When an O atom (of a hydroxyl; neighbours Zn at 2.03 Å (which has 5 O), In at 2.14 Å (3 O); H at 0.977 Å; 0.98 Å from the defect) at interstitial H (charge -1; as a hydroxyl; nearest metals Zn at 2.5 Å, Ga at 2.5 Å, In at 2.6 Å, In at 2.7 Å and Zn at 3.0 Å) in low-density amorphous structure of InGaZnO4 at 5.24 grams per cubic centimetre is calculated with r2SCAN ΔSCF (remark: a learned potential made the glass; metals trap two of the electrons, and in HSE06 such forms are almost never as stable as charge +1; includes a lasting rearrangement of the glass; without the cell's charged background, about 0.2 eV higher per unit of positive charge), the O 1s binding energy relative to the average for oxygen in the defect-free film is 0.78 eV.